Computed values

aluminum nitride, carbon substitutional on nitrogen neighboring a lithium substitutional on aluminum (C_N–Li_Al); PBE0 (remark: C_N–Li_Al can rearrange into a lower defect); association energy (C_N× + Li_Al′ ⇌ (C_N–Li_Al)′, positive = bound): 1.17 eV; association energy (C_N′ + Li_Al′ ⇌ (C_N–Li_Al)′′, positive = bound): 0.59 eV; association energy (C_N′ + Li_Al′′ ⇌ (C_N–Li_Al)′′′, positive = bound): -1.63 eV
Ag2HgSiS4 (space group Pmn21), Hg vacancy, in the growth that favours it most; r2SCAN with HSE06 band edges; E_f(q = -2, EF = E_VBM): 2.38 eV
wurtzite aluminum arsenide (space group P6₃mc), aluminum vacancy (V_Al), defect formation energy minimized over growth conditions; r2SCAN with HSE06 band edges (remark: further charges may be stable); E_f(q = +3, EF = E_VBM): 2.03 eV; E_f(q = +2, EF = E_VBM): 2.57 eV; E_f(q = +1, EF = E_VBM): 2.92 eV; E_f(q = 0, EF = E_VBM): 3.37 eV; E_f(q = -1, EF = E_VBM): 3.94 eV; E_f(q = -2, EF = E_VBM): 4.87 eV
CoNi₇Si₈ (space group P-1), (0 1 -1) slab, Si termination above Ni, Ni, Si, Ni, Si, Si and Ni; r2SCAN meta-GGA; workfunction: 4.89 eV
Ag₂CuAsSe₄ (space group I-4), (1 1 0) slab, a half layer of Se termination above AgAs and, on the other side, a half layer of Se termination above Se and AgCu; r2SCAN+rVV10; mean specific surface energy: 0.50 J m⁻²; mean direction-averaged surface stress (tensile positive): 0.7 N/m
AgGa₂AsSe₂ (space group I-4m2), silicon substitutional on gallium (Si_Ga), defect formation energy minimized over growth conditions; r2SCAN+rVV10 with HSE06 band edges; formation energy (EF = Eg/2): 0.53 eV
zinc-blende boron nitride, oxygen substitutional on nitrogen neighboring an oxygen substitutional on nitrogen (O_N–O_N); HSE06 hybrid DFT; total spin moment for q = +2: 0 Bohr magnetons; total spin moment for q = 0: 0 Bohr magnetons
CoGeTe (space group Pbca), antimony substitutional on tellurium (Sb_Te), defect formation energy minimized over growth conditions; r2SCAN with HSE06 band edges; E_f(q = 0, EF = E_VBM): 0.83 eV; E_f(q = -1, EF = E_VBM): 0.84 eV
zinc-blende ZnS (space group F-43m), antisite zinc on the sulfur sublattice (Zn_S); HSE06 hybrid DFT; zero-phonon energy for hole capture at a centre of charge +1: 1.91 eV; Franck–Condon shift for hole capture at charge +1: 0.64 eV; mean energy of the phonons coupled to hole capture by a centre of charge +1: 23 meV; lower limit on the Huang–Rhys factor for hole capture by a center of charge +1: 27.9; crossing-point barrier for nonradiative multiphonon hole capture by the center in charge state +1: 0.64 eV; peak emission energy Eem for hole capture at charge +1 (if radiative): 1.28 eV
wurtzite BeO (space group P63mc), C on O's site; r2SCAN with HSE06 band edges; photoluminescence linewidth at 300 K for recombination of a valence-band hole with the defect in charge state -2: 0.95 eV
K₃NS₂O₆·H₂O (space group P-1), (0 1 -1) slab, O termination above 2 O; r2SCAN meta-GGA; surface energy σ: 0.20 J m⁻²
Li₅NBr₂ (space group Immm), (0 1 1) slab, LiBr termination above Li, from the bulk band edges; HSE06 hybrid DFT; CBM depth below vacuum: 1.26 eV
ErNi₄Au (space group F-43m), (1 0 0) slab, Au termination above 2 Ni and, on the other side, 2 Ni termination above Er; r2SCAN meta-GGA; mean specific surface energy: 2.07 J m⁻²; mean direction-averaged surface stress (tensile positive): 1.3 N/m
LaSi₂P₆ (space group Cmc2₁), carbon substitutional on phosphorus (C_P), 4a site, fractional coordinates 0, 0.16, 0.72, growth limit where the defect forms most readily; r2SCAN with HSE06 band edges; formation energy (EF = Eg/2): 1.73 eV
Sr₄Pd₅P₅ (space group Cmcm), (1 5 2) slab, 2 P termination above 2 P and PdP; r2SCAN meta-GGA; surface energy σ: 0.83 J m⁻²
Mg₃HgS₄ (space group P-43m), magnesium vacancy (V_Mg); r2SCAN with HSE06 band edges (remark: further charges may be stable); number of unpaired spins in charge state +4: 0.00; number of unpaired spins in charge state +2: 0.00; number of unpaired spins in charge state 0: 0.00; number of unpaired spins in charge state -1: 1; number of unpaired spins in charge state -2: 0.00